aluminium nitride (AlN), Zn<sub>Al</sub>-Hf<sub>Al</sub> associate, charge -1, spin 1/2, about Cs symmetry, nucleus: N with 4 Al at 1.87 to 1.90 Å, 3.66 Å from the atom with the most spin, mean of 2 alike by DD-PBE0 on HSE06 geometries -> isotropic part of the nitrogen-14 hyperfine tensor 14.1 MHz, dipolar hyperfine coupling T of ¹⁴N (A∥ = A<sub>iso</sub> + 2T) 1.01 MHz, net spin within the atom's Voronoi cell 0.037 electrons